Calculated properties

compound	space group	system	functional	remark	result	measured
BaCrF6	Fm-3m	spins up-up-down	HSE06	doubtful: the run may have ended in a false, metastable or unconverged electronic or spin state	density of states within about 0.4 eV of the Fermi level 0.349 states/eV per atom; spin polarisation near the Fermi level 33.21 %; largest spin moment on one atom 1.708 μB	-
Cu2MnHfS4	I-42m	+2% isotropic strain within the (010) plane	vdW-DF-C09	-	magnetic moment 0.00 μB per atom	-
VFe4AlSi2	R3m	under uniaxial strain of -2.4% in the [0001] direction	r2SCAN	-	density of states within about 0.4 eV of the Fermi level 0.409 states/eV per atom; energy relative to the unstrained cell 8.117 meV/atom; uniaxial stress, positive in tension -10.36 GPa	-
carbon disulfide (CS2)	Pnma	at 1.5 GPa	r²SCAN+D3(BJ)	-	volume 22.5 Å³ per atom	-
Mg5SSeTe3	R3m	uniaxial ε_[1-100] = +2.4%, ε_⊥ = 0	HSE06	-	calculated band gap 2.44 eV	-
NaB6C	Amm2	-	HSE06	-	longest distance from B to its first shell of neighbours 1.889 Å	-
Nb2Al3	Cmcm	-	r2SCAN	-	formation energy -0.29 eV per atom	-
K3MnCl5	I4/mcm	-	PBEsol	without LO-TO splitting	highest zone-center phonon 323 cm⁻¹	-
2H-WSSe	-	-	LDA	-	elastic constant C33 76.50 GPa; elastic constant C44 28.58 GPa; Poisson's ratio (Hill average) 0.211	-
Ta5Ag3	C2/m	-	PBEsol	-	formation energy 0.37 eV per atom	-
Ni2CuSn	Amm2	in the Ni2AgSn lattice	vdW-DF-cx	-	calculated band gap 0.00 eV	-
8H-silicon carbide	-	-	HSE06	-	calculated band gap 2.69 eV	band gap = 2.86 eV (8H, indirect, exciton gap)
CsNa2Sb	R-3m	-	rMGGAC	-	electron effective mass 0.25 electron masses	-
SnGeSSe3	P3m1	+0.8% isotropic strain within the (0001) plane	HSE06+D3	-	strain normal to the (0001) plane -0.359 %	-
double perovskite tricalcium tungstate	-	under uniaxial strain of -1.2% in the [100] direction	r2SCAN	doubtful	hole mass (harmonic mean over directions) 4.137 m_e	-
PdCo2AsTe	P2_1/m	-	r2SCAN	-	density 8.597 g/cm³; mean distance to the nearest neighbour 2.355 Å; lattice constant a 5.936 Å; lattice constant b 3.751 Å; lattice constant c 7.407 Å; β of the conventional cell 91.55 °	-